{"formula": "rhombohedral Ta12Cr (10-11) surface", "sg": "R-3m, no. 166", "case": "9.2-Å-thick slab", "xc": "PBEsol", "work function [eV]": 4.17}
{"formula": "orthorhombic BaCa2Au2 (110) surface", "sg": "Cmc21, no. 36", "case": "8.3-Å-thick slab", "xc": "r2SCAN", "work function [eV]": 2.53}
{"formula": "rhombohedral Sc2BiSe (10-10) surface", "sg": "R-3m, no. 166", "case": "3.4-Å-thick slab", "xc": "HSE06", "work function [eV]": 3.96}
{"formula": "rhombohedral Sr4S3 (10-11) surface", "sg": "R-3m, no. 166", "case": "7.3-Å-thick slab", "xc": "HSE06", "work function [eV]": 3.32}
{"formula": "tetragonal SrAg2Bi2 (100) surface", "sg": "P4/nmm, no. 129", "case": "4.7-Å-thick slab", "xc": "PBEsol", "work function [eV]": 3.53}
{"formula": "trigonal La6RhCo2 (11-20) surface", "sg": "P-31m, no. 162", "case": "13.9-Å-thick slab", "xc": "HSEsol", "work function [eV]": 2.67}
{"formula": "monoclinic Au5Cu2 (100) surface", "sg": "C2/c, no. 15", "case": "12.6-Å-thick slab", "xc": "r2SCAN", "work function [eV]": 4.79}
{"formula": "tetragonal MgZr2Mo (110) surface", "sg": "P4/mmm, no. 123", "case": "4.8-Å-thick slab", "xc": "mBEEF", "work function [eV]": 3.81}
{"formula": "tetragonal LaInO (100) surface", "sg": "P4/nmm, no. 129", "case": "6.1-Å-thick slab", "xc": "GAM", "work function [eV]": 2.81}
{"formula": "InGeTe3", "case": "P_Te in a sheet, 4.17% P-doped", "xc": "HSE06", "work function [eV]": 5.54}
{"formula": "MgScRhZn", "sg": "F-43m", "case": "(110) surface, 6.8 Å film", "xc": "BEEF-vdW", "work function [eV]": 4.02}
{"formula": "tetragonal Y4AgIn (110) surface", "sg": "P4/mmm, no. 123", "case": "7.5-Å-thick slab", "xc": "r2SCAN", "work function [eV]": 3.12}
{"formula": "monoclinic Ti2HfMoC4 (010) surface", "sg": "C2/m, no. 12", "case": "4.6-Å-thick slab", "xc": "r2SCAN", "work function [eV]": 3.95}
{"formula": "tetragonal Sc4RuZn (110) surface", "sg": "P4/mmm, no. 123", "case": "9.1-Å-thick slab", "xc": "r2SCAN+D3(BJ)", "work function [eV]": 3.69}
{"formula": "MgScZr", "case": "(100) film, around 8 Å in thickness", "xc": "PBEsol", "work function [eV]": 3.22}
{"formula": "tetragonal Y4Ga2N (001) surface", "sg": "I4/mmm, no. 139", "case": "22.3-Å-thick slab", "xc": "PBEsol", "work function [eV]": 2.82}
{"formula": "rhombohedral Ba2PtPdGa6 (11-20) surface", "sg": "R-3m, no. 166", "case": "13.1-Å-thick slab", "xc": "PBEsol", "work function [eV]": 3.75}
{"formula": "orthorhombic SrCaAuAl (110) surface", "sg": "Amm2, no. 38", "case": "10.9-Å-thick slab", "xc": "PBEsol", "work function [eV]": 3.17}
{"formula": "tetragonal YPtZnAl2 (100) surface", "sg": "I4mm, no. 107", "case": "10.2-Å-thick slab", "xc": "HSE06", "work function [eV]": 4.20}
{"formula": "cubic AgCuSn (110) surface", "sg": "F-43m, no. 216", "case": "8.6-Å-thick slab", "xc": "HSE12s", "remark": "doubtful", "work function [eV]": 4.35}
{"formula": "hexagonal Ti4SnBiN2 (11-20) surface", "sg": "P-6m2, no. 187", "case": "8.0-Å-thick slab", "xc": "HSE12", "work function [eV]": 3.79}
{"formula": "ZrAg4", "case": "(110) film, ~14 Å slab cut parallel to {210} of the cubic parent structure, with Zn occupying the outermost Ag sites", "xc": "r2SCAN", "work function [eV]": 4.50}
{"formula": "TaWMoSe6", "sg": "Cm", "case": "sheet, 2 layers", "xc": "r2SCAN", "work function [eV]": 5.50}
{"formula": "MgAuSb", "case": "(110) film, ~11 Å thick, indexed on the ordered crystal's axes, outermost Mg replaced by Zn", "xc": "HSE06", "work function [eV]": 4.33}
{"formula": "Co4Ni", "sg": "C2/m", "case": "(100) surface, 10.6 Å film", "xc": "MS0", "work function [eV]": 4.58}
{"formula": "orthorhombic MnNiGe", "sg": "Pnma", "case": "(010) surface, 3.6 Å film", "xc": "HSE06", "work function [eV]": 4.58}
{"formula": "Sc6PtTe2", "sg": "P-62m", "case": "(10-10) surface, 6.7 Å film", "xc": "HSE06", "work function [eV]": 3.24}
{"formula": "tetragonal Y3ScAg2 (101) surface", "sg": "P4/mmm, no. 123", "case": "13.6-Å-thick slab", "xc": "rMS-RPBEl", "work function [eV]": 3.24}
{"formula": "HfTa2NbC4", "sg": "R3m", "case": "(11-20) surface, 7.9 Å film", "xc": "HSE06", "work function [eV]": 3.67}
{"formula": "rhombohedral SrAu4CuGa2 (10-10) surface", "sg": "R-3m, no. 166", "case": "6.3-Å-thick slab", "xc": "BEEF-vdW", "work function [eV]": 4.16}
{"formula": "tetragonal MnCoS2", "sg": "P-4m2, no. 115", "case": "sheet, 3L", "xc": "r2SCAN+rVV10", "work function [eV]": 5.02}
{"formula": "rhombohedral NiCu3Al3 (11-20) surface", "sg": "R3m, no. 160", "case": "4.0-Å-thick slab", "xc": "HSE06", "work function [eV]": 4.44}